crystal, space group, case, functional, result
YSc2N3, Immm, "+1% uniaxial strain along [100], other dimensions held", r2SCAN meta-GGA, lowest Γ-point phonon frequency excluding acoustic modes (imaginary reported as negative) 139.3 cm⁻¹
ordered In0.5Al0.5Sb, P-4m2, -, r2SCAN meta-GGA, average volume per atom 32.2 Å³ per atom